We ran HSE06 ΔSCF on r²SCAN geometries on a Zn atom (neighbours O at 1.94, 1.95, 1.97 and 2.05 Å; nearest metal Zn at 2.74 Å) in amorphous Ga-Zn oxide (Ga:Zn = 1:2) (defect-free, quenched sample 5) (remark: not checked against measurements; a learned potential made the glass) and found that its E_B(Zn 2p) − ⟨E_B(Zn 2p, defect-free film)⟩ is 0.19 eV.
When a Zn atom (with a share of the trapped electrons; neighbours O at 2.00, 2.00 and 2.09 Å; nearest metal Zn at 2.43 Å; 2.25 Å from the defect) at interstitial H (charge -1; as a hydroxyl; nearest metals Zn at 2.2 Å, Zn at 2.4 Å, Zn at 2.4 Å, Zn at 2.4 Å and Zn at 2.8 Å) in amorphous Ga-Zn oxide (Ga:Zn = 1:5) is calculated with HSE06 ΔSCF on r²SCAN geometries (remark: not checked against measurements; a learned potential made the glass; it may ionize in a larger cell; metals trap two of the electrons, and in HSE06 such forms are almost never as stable as charge +1; includes a lasting rearrangement of the glass; without the cell's charged background, about 0.2 eV higher per unit of positive charge), the E_B(Zn 2p) − ⟨E_B(Zn 2p, defect-free film)⟩ is -0.70 eV.
When a Zn atom (with a share of the trapped electrons; neighbours O at 1.97, 1.99 and 2.05 Å; nearest metal Ga at 2.34 Å; 2.59 Å from the defect) at interstitial H (charge -1; as a hydroxyl; nearest metals Zn at 2.5 Å, Zn at 2.6 Å, Zn at 3.0 Å, Ga at 3.0 Å and Zn at 3.2 Å) in amorphous Ga-Zn-O with Ga:Zn = 1:1 is calculated with LAK ΔSCF on r²SCAN geometries (remark: not checked against measurements; a learned potential made the glass; metals trap two of the electrons; without the cell's charged background, about 0.2 eV higher per unit of positive charge), the E_B(Zn 2p) − ⟨E_B(Zn 2p, defect-free film)⟩ is -0.12 eV.
When a Zn atom (neighbours O at 1.99, 2.00 and 2.00 Å; H at 1.74 Å; nearest metal Zn at 2.91 Å; 1.74 Å from the defect) at an O vacancy holding one H (charge +1; as H on metal; the missing O was bonded to 2 In and 2 Zn; nearest metals Zn at 1.9 Å, In at 2.1 Å, In at 2.2 Å, Zn at 2.7 Å and Zn at 3.4 Å) in amorphous In-Zn-O with In:Zn = 1:2 is calculated with HSE06 ΔSCF on r²SCAN geometries (remark: not checked against measurements; a learned potential made the glass; includes a lasting rearrangement of the glass; without the cell's charged background, about 0.2 eV higher per unit of positive charge), the E_B(Zn 2p) − ⟨E_B(Zn 2p, defect-free film)⟩ is 0.22 eV.
We ran HSE06 ΔSCF on r²SCAN geometries on a Zn atom (neighbours O at 1.91, 1.99 and 2.03 Å; H at 1.70 Å; nearest metal Zn at 2.87 Å; 1.7 Å from the defect) at an O vacancy holding one H (charge -1; as H on metal; the missing O was bonded to 1 In, 1 Ga and 2 Zn; nearest metals Ga at 1.7 Å, Zn at 1.9 Å, In at 2.1 Å, Zn at 2.2 Å and Zn at 3.4 Å) in amorphous InGaZnO4 (cooled at 270 K/ps) (remark: not checked against measurements; a learned potential made the glass; metals trap two of the electrons, and in HSE06 such forms are almost never as stable as charge +1; without the cell's charged background, about 0.2 eV higher per unit of positive charge) and found that its E_B(Zn 2p) − ⟨E_B(Zn 2p, defect-free film)⟩ is 0.22 eV.
When a Zn atom (neighbours O at 1.89, 2.00, 2.00 and 2.03 Å; nearest metal In at 3.01 Å; 2.49 Å from the defect) at interstitial H (charge +1; as a hydroxyl; nearest metals Zn at 2.5 Å, Zn at 2.5 Å, In at 2.7 Å, In at 3.0 Å and In at 3.0 Å) in amorphous In-Zn-O with In:Zn = 1:1 is calculated with HSE06 ΔSCF on r²SCAN geometries (remark: not checked against measurements; a learned potential made the glass; without the cell's charged background, about 0.2 eV higher per unit of positive charge), the E_B(Zn 2p) − ⟨E_B(Zn 2p, defect-free film)⟩ is 0.15 eV.